Task: estimate the DFT-LDA result for the polar o-phase of HfO2 (Pca2_1) with Si substituting 6.25% of the cations and 1.56% of the O sites left vacant without charge compensation (stress-free, one quasi-random Hf30Si2O63 cell) (remark: not checked against measurements).
Answer: lattice constant a 5.191 Å, lattice constant b 4.945 Å and lattice constant c 4.954 Å